When triclinic InFeMg3N4 (space group P1, No. 1) is calculated with r2SCAN meta-GGA, the net magnetization is 0.00 Bohr magnetons per atom.
We ran r2SCAN meta-GGA on Mn9Pd9C2 (space group P42/m) and found that its net magnetization is 0.00 Bohr magnetons per atom.